Computed values

Within hybrid DFT (HSE06), a neutral interstitial H atom in ordered In0.5Ga0.5P0.75As0.25 [R3m] (48-atom cell, from the pure elements) (remark: doubtful: it includes the strain energy of another functional's geometry) is found to have an energy of formation of 1.62 eV. RbKScSbTe4 [P2/m] was studied in DFT (LDA) (remark: doubtful), where its hole conductivity effective mass (directional harmonic mean) equals 0.396 mₑ. Within DFT (r2SCAN), RbAgO2(100) [C2/c] (6.5 Å film) is found to have a surface energy of 0.29 J m-2. Within DFT-PBEsol, the (001) surface of V7W2Mo2 [C2/m] (11.4 Å film) is found to have a surface energy of 3.20 J m-2. A substitutional P impurity at the N site (site 5 of 7) in Hf3Zr3TiN7 [I4mm] (7.14% P) was studied in DFT-PBEsol, where its N(E) within ~0.4 eV of E_F equals 0.356 states/eV per atom. Within N12, Co2AlSi [P21] is found to have a net magnetization of 0.20 Bohr magnetons per atom. The (100) surface of CaPdPtGe2 [I-4m2] (4.3 Å film) was studied in MGGAC, where its calculated E_gap equals 0.00 eV. A substitutional Pt impurity at the Cu site (site 3 of 3) in VPd6Cu5 [C2/m] (1 in 15) was studied in DFT-PBEsol, where its N(E) within ~0.4 eV of E_F equals 0.681 states/eV per atom.